Relaxed structures from a DFT study of the aqueous cleavage of the Hf-N bond of HfF3-NHHf(OH)3 (a cluster model of the oxidised surface of a nitride of Hf) by acid hydrolysis with H3O⁺; 3 further explicit waters, hydrolysis

They can include metastable forms and fragments. Learned potentials proposed many of the starting structures.

The reactants' complex (3 F, 13 H, 2 Hf, 1 N and 7 O atoms, charge +1, singlet), relaxed in B3LYP-D4 in a continuum of water:
26
pbc="F F F"
O -0.703 -2.644 -0.172
Hf 0.743 -1.476 0.682
O 2.034 0.152 1.521
O 1.616 -1.026 -1.075
N -0.898 -0.046 1.074
Hf -1.851 1.123 -0.661
F -0.884 2.75 -0.047
F -2.744 1.728 -2.324
F -3.444 1.435 0.452
O 1.841 2.519 0.418
O -0.05 0.809 -1.967
O 1.344 -2.636 2.159
O -2.327 -0.954 -1.204
H -1.139 -3.374 0.291
H 1.988 1.072 1.105
H 2.559 -0.845 -1.201
H -0.61 0.655 1.765
H 0.894 2.66 0.213
H 2.09 0.269 2.483
H 0.407 1.588 -2.321
H 2.29 2.536 -0.442
H 0.656 0.136 -1.713
H -1.667 -0.564 1.518
H 2.215 -2.974 2.406
H -1.741 -1.721 -0.855
H -2.618 -1.174 -2.104

The products' complex (3 F, 13 H, 2 Hf, 1 N and 7 O atoms, charge +1, singlet), relaxed in B3LYP-D4 in a continuum of water:
26
pbc="F F F"
O 3.664 0.055 0.383
Hf 1.789 -0.3 -0.096
O 0.531 -1.776 0.425
O 0.947 0.905 -1.454
N 2.525 -1.691 -1.807
Hf -2.908 0.746 0.544
F -4.204 -0.138 1.753
F -3.603 2.579 0.842
F -4.041 0.381 -1.072
O -1.449 0.713 2.023
O -1.917 -1.112 -0.161
O 1.023 0.805 1.62
O -1.412 1.799 -0.74
H 4.249 -0.383 1.017
H 0.658 -2.42 1.137
H 1.433 1.566 -1.968
H 3.165 -1.216 -2.453
H -1.602 0.277 2.874
H 1.752 -2.054 -2.373
H -0.986 -1.411 0.097
H -2.134 -1.512 -1.018
H -0.01 0.795 1.806
H 3.03 -2.508 -1.448
H 1.37 1.684 1.841
H -1.36 2.767 -0.742
H -0.511 1.449 -1.03

The reactants' complex (3 F, 13 H, 2 Hf, 1 N and 7 O atoms, charge +1, singlet), relaxed in B3LYP-D4 in a continuum of water:
26
pbc="F F F"
O -0.297 -1.838 -0.111
Hf 0.964 -0.449 0.725
O 2.2 0.293 2.095
O 1.832 0.233 -0.983
N -0.498 1.243 0.559
Hf -1.9 1.621 -1.194
F -1.849 3.573 -0.9
F -2.683 1.767 -3.017
F -3.487 1.338 -0.058
O -0.197 -1.108 2.592
O 0.068 1.631 -2.23
O 2.281 -2.31 0.932
O -1.943 -0.573 -1.582
H -0.608 -2.669 0.274
H 2.506 0.03 2.972
H 2.708 0.646 -0.988
H 0.066 2.098 0.65
H -1.1 -1.459 2.534
H 2.213 -3.029 0.283
H 0.114 1.547 -3.195
H -0.131 -0.629 3.434
H 0.831 1.087 -1.827
H -1.092 1.235 1.398
H 3.221 -2.22 1.16
H -1.9 -0.887 -2.499
H -1.318 -1.169 -1.024
